First-principles data

Calculations on an In atom (neighbours O at 2.06, 2.19, 2.20 and 2.20 Å; nearest metal Zn at 3.00 Å; 2.22 Å from the defect) with the most spin in its sphere at an O vacancy (charge +1; the missing O was bonded to 1 In and 3 Zn; nearest metals Zn at 1.9 Å, Zn at 2.0 Å, In at 2.2 Å, Zn at 2.4 Å and Ga at 3.4 Å) in amorphous InGaZnO4 with HSE06 on r²SCAN geometries (remark: not checked against measurements; a learned potential made the glass; it may ionize in a larger cell; this method's Ga and In couplings were 30 to 70% too small in two measured radicals; the isotropic part lacks core polarization; this form is never the stable one in HSE06) yield an isotropic ¹¹⁵In hyperfine coupling of 5236 MHz, a principal ¹¹⁵In hyperfine value (smallest in size) of 5181 MHz, a principal ¹¹⁵In hyperfine value (middle in size) of 5184 MHz and a principal ¹¹⁵In hyperfine value (largest in size) of 5344 MHz.